First-principles data

formula	space group	theory	result
LuCuTe2	R3m	r2SCAN+rVV10	calculated E_gap 0.5 eV
potassium metaperiodate	#88	diffusion Monte Carlo on cohesion (with LDA's fixed nodes)	cohesive energy E_coh from diffusion quantum Monte Carlo 2.89 eV atom⁻¹